Simulation summary

At the HSE06 level, a (10-10)-oriented surface of La4AgZn2Al (No. 166) (4.6 Å slab) (remark: doubtful: it includes the strain energy of another functional's geometry) shows a surface energy of 0.9 J/m².

According to HSE06, a neutral vacant hafnium site (VHf) in a sheet of HfSeHBr (calculated in a cell of 36 atoms) has a calculated widest gap near the Fermi level of 2.127 eV and a calculated gap between filled and empty levels of 1.147 eV.

According to HSE06, a (10-11)-oriented surface of V2Pd2C (No. 166) (4.9 Å slab) (remark: doubtful: it includes the strain energy of another functional's geometry) has a surface energy of 2.0 J/m².

According to r2SCAN+rVV10, In3Se4 (R-3m) has a lattice constant a of 3.992 Å and a lattice constant c of 38.34 Å. In experiments on In3Se4 (R-3m), a = 3.964, c = 39.59 Å (layered rhombohedral).

According to HISS, the (110) surface of Hf2NiC (Cmcm) (16.4 Å film) has a work function of 3.4 eV.

According to r2SCAN+rVV10, Mn2ZnGa (Fm-3m) has a net magnetic moment of 1.8 μB per atom.

At the r2SCAN+SOC level, the (100) surface of LaSnSe (P4/nmm) (12.5 Å film) shows a surface energy of 0.9 J/m².

At the r²SCAN level, Ru4Ir3RhCo6 (No. 6) (remark: doubtful: it includes the strain energy of another functional's geometry) shows an energy of mixing from Ru2Rh2Co3 and Ru2Ir2Co3 in the R3m structure of -3.335 meV/atom.

At the rMS-RPBEl level, a neutral Sc-on-Ga antisite in ScCoNiGa (F-43m) (32-atom cell, from the pure elements) (remark: doubtful: it includes the strain energy of another functional's geometry) shows a formation energy of 1.3 eV.

According to BEEF-vdW, Nb4Ga2BC (No. 162) has a calculated band gap of 0.0 eV.

At the r²SCAN level, As substituting for Te (next to 2 Cd and 2 Zn) in CdZn3Se2Te2 (Amm2) (1 in 8) shows a substitution energy of 1.3 eV.

At the PBEsol level, bismuth substituting for tellurium (Bi_{Te}) (3-fold site) in Cr4VTe8 (No. 164) (1 of 16 replaced) shows a density of states within about 0.4 eV of the Fermi level of 0.640 states/eV per atom, a spin polarisation near the Fermi level of 56.75 % and a largest spin moment on one atom of 2.939 μB.

At the OFR2 level, V substituting for Mo (next to 2 Mo, 6 Si and 4 Ta) in TiMo2TaSi4 (Pmm2) (1 in 8) shows a density of states within about 0.4 eV of the Fermi level of 0.479 states/eV per atom.

According to HSEsol, a (110)-oriented surface of Y4TaN5 (No. 79) (15.8 Å slab) (remark: doubtful: it includes the strain energy of another functional's geometry) has a surface energy of 2.0 J/m².

According to TASK, an ultrathin sheet of SbGaSe2Te (remark: doubtful) has an ionization potential of 5.6 eV.

According to LDA, ordered InP0.5Sb0.5 (No. 2) has a density of states within about 0.4 eV of the Fermi level of 0.331 states/eV per atom.